Computed values

According to PET-OMAD-S (machine-learned potential), monoclinic Sb₁₆Te₅Se (P2/m) (remark: doubtful: it includes the strain energy of another functional's geometry) has an energy of mixing from Sb8Te3 and Sb8Se3 in the R-3m structure of 0.355 meV/atom.
According to PET-OMAD-S (machine-learned potential), Sb8TeSe2 (C2/m) (remark: doubtful: it includes the strain energy of another functional's geometry) has an energy of mixing from Sb8Te3 and Sb8Se3 in the R-3m structure of 6.226 meV/atom.